Calculated properties

Formula; Space group; Case; Theory; Remark; Result
HfTa₂W₄; R3̄m, rhombohedral; -; r²SCAN; -; "density 16.98 g/cm3; energy relative to the most stable decomposition products 71 meV per atom; cohesive energy Ec 7.80 eV per atom; DOS at EF 0.53 per eV per atom"
WMoS8; Pc; (201) surface; r2SCAN+D4; may be polar; surface energy per unit area 0.6 J m⁻²
spinel cobalt rhodite; -; -; r2SCAN+U; -; "shear modulus of elasticity 61 GPa; Young's modulus E 167 GPa"
r-BS; R-3m; -; derived from diffusion Monte Carlo on cohesion (with LDA's fixed nodes) and from the RPA on formation and cohesion (on r2SCAN's orbitals); -; RPA underestimation of the cohesive energy 0.23 eV per atom
Li₅VP₃; Imm2, orthorhombic; -; r²SCAN; -; "shear modulus of elasticity 36 GPa; Young's modulus E 87 GPa"
LiMn₂Co₂Sb₂; P4̄m2, tetragonal; -; r²SCAN; -; "density 7.58 g/cm3; energy relative to the most stable decomposition products 130 meV per atom; cohesive energy Ec 3.41 eV per atom; DOS at EF 0.44 per eV per atom"
Cs₂TlGeTe₄; C2, monoclinic; -; r²SCAN; -; ΔEf -0.7 eV per atom
YCr₂Si₂; I4/mmm, tetragonal; j: 0.73, double counting: fixed, bands: r2scan, kelvin: 600; r2SCAN+DMFT at 600 K with J = 0.73 eV and a fixed double counting, paramagnetic; -; "paramagnetic DMFT band gap 0.0 eV; largest long-time local moment (z component, paramagnetic DMFT) 1.68 μ_B; largest DMFT instantaneous local moment m_inst along the spin quantisation axis 2.58 μ_B"
LaYMgO₄; P2₁/c, monoclinic; -; r²SCAN; -; "density 5.30 g/cm3; energy relative to the most stable decomposition products 108 meV per atom; cohesive energy Ec 6.46 eV per atom"
TiTa₂O₇; P2₁/c, monoclinic; -; r2SCAN+rVV10; -; mean atomic volume 11 Å³/atom
Cu₂FeAlO₅; P1̄, triclinic; -; r2SCAN+U; -; "density 5.25 g/cm3; energy relative to the most stable decomposition products 44 meV per atom"
MnInF₅; Pbam, orthorhombic; -; r2SCAN+U; -; "density 4.21 g/cm3; energy relative to the most stable decomposition products 95 meV per atom"
Sc2Al; P63/mmc; -; r²SCAN; -; magnetic moment per atom 0.3 μ_B/atom
Ti2Te3; C2/m; -; r2SCAN+rVV10; -; magnetic moment per atom 0.4 μ_B/atom
CuHg3AlO5; P21; -; r²SCAN; -; "density 9.15 g/cm3; energy relative to the most stable decomposition products 33 meV per atom; cohesive energy Ec 3.46 eV per atom"
Ta₂NbMn₃(101̄2) slab; P3̄m1, trigonal; no spin; r²SCAN; -; electron work function 4.7 eV